Computed values

With EAM (force field), we obtain for Zr3TaNi2 (Fmm2) an arithmetic mean of the Voigt and Reuss shear moduli of 48.27 GPa, an E$_{Hill}$ of 130.1 GPa, a Poisson's ratio (Voigt–Reuss–Hill average) of 0.347, a polycrystalline longitudinal sound velocity of 4.728 km/s, a polycrystalline shear wave velocity of 2.286 km/s and a Debye temperature from elastic wave velocities of 296.7 K.
Calculations on ordered Cd$_{0.25}$Zn$_{0.75}$Te (P$\bar{4}$3m) (at the lattice parameters of PbZn$_{3}$Te$_{4}$) with PET-OMat-S (machine-learned potential) yield a lowest zone-centre optic mode frequency (negative when imaginary) of 47.44 1/cm.
With RPA@r2SCAN, we obtain for ZnHOF (Pmn21) a ΔE (vs. R3m phase) of -7.27 meV per atom.
Calculations on ordered GaP$_{0.4}$Sb$_{0.6}$ (R3m) with PET-MAD-S 1.6 (machine-learned potential) yield a formation energy from the elements of -0.27 eV per atom.
Calculations on Ba$_{2}$NiSi$_{3}$ (Pmm2) with DFT (PBEsol) yield a ρ(300 K) of 91.7 micro-ohm cm.
With TASK, we obtain for GeMnRhTi (F$\bar{4}$3m) a hole effective mass m$_{h}$* harmonically averaged over directions of 0.287 m0.
Calculations on At$_{2}$Br (C2) with HISS yield a calculated energy band gap of 1.67 eV.
Calculations on As$_{3}$PSi$_{2}$Zn$_{2}$ (C2) with DFT (PBEsol) yield an average volume per atom of 20.6 Å³/atom.